{"formula": "gaseous LuF2", "case": "name: lutetium difluoride", "xc": "binary-encounter-Bethe (BEB) theory on Hartree-Fock orbitals with an ωB97M-V threshold", "remark": "not checked against measurements; Hartree-Fock's electronic state may differ from DFT's", "Maxwell-averaged electron ionisation rate coefficient ⟨σv⟩ at Te = 2 eV [m³/s]": 6.1e-16, "Maxwell-averaged electron ionisation rate coefficient ⟨σv⟩ at Te = 3 eV [m³/s]": 2.7e-15, "Maxwell-averaged electron ionisation rate coefficient ⟨σv⟩ at Te = 5 eV [m³/s]": 1.1e-14, "Maxwell-averaged electron ionisation rate coefficient ⟨σv⟩ at Te = 10 eV [m³/s]": 4.2e-14}
{"formula": "wurtzite zinc(II) oxide", "case": "copper-nitrogen pair (Cu_Zn–N_O), charge 0, spin 1, about C1 symmetry, nucleus: O with 3 Zn at 1.97 to 1.98 Å and 1 Cu at 1.98 Å, 1.98 Å from the atom with the most spin", "xc": "hybrid DFT (HSE06)", "Np↑ − Np↓ in the atom's PAW sphere [electrons]": 0.066}
{"formula": "ReCoB", "sg": "Pnma", "case": "r2SCAN structure, axes b < a < c", "xc": "DFT (PBEsol)", "ρλ along the a axis at constant λ [×10⁻¹⁶ Ω m²]": 22.0, "(ρ₀λ)_b, constant mean free path [×10⁻¹⁶ Ω m²]": 8.27, "(ρ₀λ)_c, constant mean free path [×10⁻¹⁶ Ω m²]": 17.0, "resistivity-mean free path product ρλ in the constant-λ approximation (from the orientationally averaged conductivity) [×10⁻¹⁶ Ω m²]": 13.3}
{"formula": "an isolated pair of neutral C and La atoms", "case": "lowest electronic state found, relative to the separate atoms", "xc": "scalar-relativistic MP2", "remark": "not checked against measurements", "pair potential V(r) at r = 1.2 Å [eV]": 18.47, "pair potential V(r) at r = 1.3 Å [eV]": 8.910, "pair potential V(r) at r = 1.4 Å [eV]": 2.998, "pair potential V(r) at r = 1.5 Å [eV]": -0.626, "pair potential V(r) at r = 1.6 Å [eV]": -2.795}